* N2H4* → NH2NH* + H* on Ru(10-15) with 2.4 nm⁻² of preadsorbed N,N'-dimethylacetamidinate, 1.69 nm² cell, Me-amd: N,N'-dimethylacetamidinate: RPBE//rev-vdW-DF2 (remark: the barrier may be too high, as the path starts above the reactants' lowest state; the clean surface's cell may differ in width) energy of the transition state less that on the clean surface, both relative to the gas 1.18 eV
* the reaction H2O2* → OOH* + H* on Mo(110) precovered with 2.3 acac per nm², 1.75 nm² cell, acac: acetylacetonate: optB88-vdW//rev-vdW-DF2 (remark: the same calculation in rev-vdW-DF2 missed its lab check on clean surfaces' barriers; the layer has a lower arrangement that the search missed; only an estimate, as no saddle converged; a reactant or product has no intact minimum; the clean surface's cell may differ in width; the clean surface's value is doubtful) energy of the transition state less that on the clean surface, both relative to the gas 0.50 eV